Computed values

According to M06-SX, a neutral Cd interstitial in CdHgZn2Se4 [P-42m] (32-atom cell) has a computed max. energy gap near EF of 1.130 eV and a computed energy of the lowest unoccupied state relative to the highest occupied state of 1.130 eV. At the HISS level, zinc substituting for silver in a sheet of Ag2HfCl6 (1-in-8 replacement) shows a computed max. energy gap near EF of 3.893 eV, a net magnetic moment of the simulation cell (spin only) of 1 Bohr magnetons and a maximum local spin moment of 0.157 Bohr magnetons. According to r²SCANh, nickel substituting for zinc in CsYZnTe3 [Cmcm] (1-in-6 replacement) (remark: doubtful) has a computed max. energy gap near EF of 1.237 eV. At the HSE06 level, copper substituting for magnesium (next to 1 Se and 3 Te) in ordered Mg0.5Zn0.5Se0.25Te0.75 [P1] (1-in-12 replacement) (remark: doubtful: the run may have ended in a false, metastable or unconverged electronic or spin state) shows a computed max. energy gap near EF of 1.427 eV. According to r²SCAN+SOC, Lu substituting for Y (site 2 of 2) in Y3Sc2Al2N7 [R-3m] (1 in 9) has a computed max. energy gap near EF of 0.547 eV and a computed energy of the lowest unoccupied state relative to the highest occupied state of 0.547 eV. According to HSE06, Al3B2As5 [Cm] has a computed max. energy gap near EF of 1.383 eV and a computed energy of the lowest unoccupied state relative to the highest occupied state of 1.383 eV. According to SOGGA11, BaCaZnSe3 [Cmcm] has a computed max. energy gap near EF of 1.963 eV and a computed energy of the lowest unoccupied state relative to the highest occupied state of 1.963 eV. At the B3PW91 level, a neutral arsenic vacancy defect (site 4 of 8) in ordered Ga0.25Al0.75As [P3m1] (supercell size: 64 atoms) shows a computed max. energy gap near EF of 0.463 eV and a computed energy of the lowest unoccupied state relative to the highest occupied state of 0.000 eV. In experiments on undoped Ga0.25Al0.75As (alloy, F-43m), the band gap is 2.0 eV (300 K, indirect, Schottky barrier photoresponse). At the r2SCAN level, nitrogen substituting for oxygen (site 4 of 4) in MgMn4O8 [C2] (1-in-16 replacement) shows a computed max. energy gap near EF of 0.477 eV and a computed energy of the lowest unoccupied state relative to the highest occupied state of 0.477 eV. At the r²SCAN+rVV10 level, calcium substituting for tin in Cu2ZnSnS4 (CZTS) [I-42m] (1-in-4 replacement) shows a computed max. energy gap near EF of 0.461 eV and a computed energy of the lowest unoccupied state relative to the highest occupied state of 0.000 eV. According to DD-RSH-CAM, arsenic substituting for selenium (site 1 of 2) in Ag2Ga2Se3Po [C2] (1-in-12 replacement) (remark: doubtful) has a computed max. energy gap near EF of 0.454 eV and a net magnetic moment of the simulation cell (spin only) of 1 Bohr magnetons. According to r2SCAN, a neutral sodium-on-zirconium antisite in NaCuZr2F11 [P-1] (supercell size: 30 atoms) (remark: doubtful) has a computed max. energy gap near EF of 4.233 eV and a computed energy of the lowest unoccupied state relative to the highest occupied state of 0.796 eV.